Simulation summary

Formula  Symmetry  Theory  Result  measured
ordered Cd0.25Zn0.75Se  P-4m2  r2SCAN+rVV10 and r2SCAN  wavenumber of the most intense Raman band 234 1/cm; percent area of the most intense Raman band 29; Raman scattering efficiency S of the strongest mode 47 ×10⁻⁹ per cm per sr; differential Raman cross section per unit volume summed over all lines 160 ×10⁻⁹ per cm per sr; average electronic dielectric constant 6.46  -
diamond-cubic germanium  Fd-3m  r2SCAN  wavenumber of the most intense Raman band 297 1/cm; average electronic dielectric constant 17.50  electronic permittivity = 16 (square of refractive index)
gallium vanadate  Cmcm  r2SCAN  wavenumber of the most intense Raman band 949 1/cm; percent area of the most intense Raman band 41; Raman scattering efficiency S of the strongest mode 400 ×10⁻⁹ per cm per sr; differential Raman cross section per unit volume summed over all lines 980 ×10⁻⁹ per cm per sr; average electronic dielectric constant 4.14  -
L21 Co2TiSn  -  r2SCAN  wavenumber of the most intense Raman band 211 1/cm  -
WSeS  P-6m2  r2SCAN+rVV10 and r2SCAN  wavenumber of the most intense Raman band 255 1/cm; percent area of the most intense Raman band 40; Raman scattering efficiency S of the strongest mode 1900 ×10⁻⁹ per cm per sr; differential Raman cross section per unit volume summed over all lines 4700 ×10⁻⁹ per cm per sr; average electronic dielectric constant 11.31  -
CaLa4Si3O13  P63  r2SCAN  wavenumber of the most intense Raman band 382 1/cm; percent area of the most intense Raman band 15; Raman scattering efficiency S of the strongest mode 43 ×10⁻⁹ per cm per sr; differential Raman cross section per unit volume summed over all lines 280 ×10⁻⁹ per cm per sr; average electronic dielectric constant 3.54  -
AgGaTeS  Cc  r2SCAN+rVV10 and r2SCAN  wavenumber of the most intense Raman band 184 1/cm; percent area of the most intense Raman band 50; Raman scattering efficiency S of the strongest mode 5700 ×10⁻⁹ per cm per sr; differential Raman cross section per unit volume summed over all lines 11000 ×10⁻⁹ per cm per sr; average electronic dielectric constant 8.08  -
BaLaON  Pca21  r2SCAN  wavenumber of the most intense Raman band 292 1/cm; percent area of the most intense Raman band 20; Raman scattering efficiency S of the strongest mode 580 ×10⁻⁹ per cm per sr; differential Raman cross section per unit volume summed over all lines 3000 ×10⁻⁹ per cm per sr; average electronic dielectric constant 4.94  -
cubic magnesium peroxide  -  r2SCAN  wavenumber of the most intense Raman band 909 1/cm; percent area of the most intense Raman band 43; Raman scattering efficiency S of the strongest mode 190 ×10⁻⁹ per cm per sr; differential Raman cross section per unit volume summed over all lines 450 ×10⁻⁹ per cm per sr; average electronic dielectric constant 2.85  -
ZnAlPSe  R3m  r2SCAN  wavenumber of the most intense Raman band 437 1/cm; percent area of the most intense Raman band 37; Raman scattering efficiency S of the strongest mode 45 ×10⁻⁹ per cm per sr; differential Raman cross section per unit volume summed over all lines 120 ×10⁻⁹ per cm per sr; average electronic dielectric constant 6.84  -
sillimanite (Al2SiO5)  Pnma  r2SCAN  wavenumber of the most intense Raman band 962 1/cm; percent area of the most intense Raman band 17; Raman scattering efficiency S of the strongest mode 6.4 ×10⁻⁹ per cm per sr; differential Raman cross section per unit volume summed over all lines 39 ×10⁻⁹ per cm per sr; average electronic dielectric constant 2.74  -
Ba2Cu2O3  C2/m  r2SCAN  wavenumber of the most intense Raman band 252 1/cm; percent area of the most intense Raman band 45; Raman scattering efficiency S of the strongest mode 390 ×10⁻⁹ per cm per sr; differential Raman cross section per unit volume summed over all lines 870 ×10⁻⁹ per cm per sr; average electronic dielectric constant 4.21  -
InP4N7  Pmn21  r2SCAN  wavenumber of the most intense Raman band 711 1/cm; percent area of the most intense Raman band 21; Raman scattering efficiency S of the strongest mode 190 ×10⁻⁹ per cm per sr; differential Raman cross section per unit volume summed over all lines 930 ×10⁻⁹ per cm per sr; average electronic dielectric constant 4.90  -
MgHf2O5  Cmcm  r2SCAN  wavenumber of the most intense Raman band 645 1/cm; percent area of the most intense Raman band 23; Raman scattering efficiency S of the strongest mode 67 ×10⁻⁹ per cm per sr; differential Raman cross section per unit volume summed over all lines 300 ×10⁻⁹ per cm per sr; average electronic dielectric constant 3.56  -
Ca2Rh  Fm-3m  r2SCAN  wavenumber of the most intense Raman band 199 1/cm  -
CaMg2BiP  P3m1  r2SCAN+rVV10 and r2SCAN  wavenumber of the most intense Raman band 239 1/cm; percent area of the most intense Raman band 41; Raman scattering efficiency S of the strongest mode 2000 ×10⁻⁹ per cm per sr; differential Raman cross section per unit volume summed over all lines 5000 ×10⁻⁹ per cm per sr; average electronic dielectric constant 8.89  -